Task: estimate the ωB97M-V/SMD//B3LYP-D4 result for the cleavage of the Si–N bond of the silicon nitride cluster model Si(NH2)2(OH)-NHSiH3 by HF in aqueous solution (plus 6 explicit H2O, etchant conc. 1 M, proceeding associatively) (remark: this method missed its lab check).
Answer: Gibbs energy of the seventh transition state relative to the separated reactants (Si-N breaks, 25 °C) -27.0 kJ/mol and Gibbs energy of the product complex relative to the separated reactants (25 °C) -68.5 kJ/mol